DFT results

When a neutral O monovacancy in Ba3SrSn4O12 [#47] (O-rich regime) is calculated with r2SCAN, the defect formation enthalpy ΔH_f is 4.38 eV.
In experiments on Ba2TiO4 (P21/c), the density is 5.3 g/cm³ (pycnometric). When monoclinic dibarium titanate is calculated with HSE06, the computed direct gap E_g^dir is 5.88 eV, the computed SOC-corrected band gap is 5.76 eV, the ρ_calc is 5.15 g/cm³ and the decomposition energy ΔE_d (compound minus competing phases) is -41 meV per atom.
When the (210) VFeAs2 surface [#11] is calculated with r2SCAN, the electron work function is 4.66 eV.
We ran r2SCAN+rVV10 on the (10-14) Sn2BiTe surface [#166] and found that its specific surface energy is 0.35 J/m2.
When CdZn15Al16O16N16 [#8] is calculated with r2SCANh, the net magnetization is 0.00 μB/atom.
We ran r2SCAN on Li3Rh2In3 [#160] and found that its equilibrium crystal shape (ECS) elongation is 1, its ECS flatness is 1.06, its weighted surface energy of the Wulff shape is 0.971 J/m2, its formation energy ΔE_f for a 5 nm crystallite is -0.341 eV per atom and its particle sphericity from the Wulff construction is 0.93.
When stannite copper cadmium germanium sulfide is calculated with DD-r2SCANH with spin-orbit coupling, the bandgap difference (lowest direct − fundamental, DD-r2SCANH) is 0.00 eV.
We ran an estimate of Ce³⁺'s light (r2SCAN+U ΔSCF and a learned potential's force constants) on Cs2LiLuCl6 [#225] and found that its estimated Stokes shift for trivalent cerium is 0.11 eV and its predicted full width at half maximum of each of the two Ce³⁺ emission sub-bands at 300 K is 132 meV.
When antifluorite Rb2Se [Fm-3m] is calculated with HSE06, the computed energy band gap is 2.72 eV.
We ran r2SCAN on Ni7RhSi16 [#225] and found that its mean atomic volume is 13.2 Å³ per atom.
We ran r2SCAN on the (221) YNiRh2B surface [#123] (spin polarization neglected) and found that its specific surface energy is 2.30 J/m2.
When the (001) ZnAlAsSe surface [#25] is calculated with r2SCAN (remark: may be polar), the specific surface energy is 0.81 J/m2.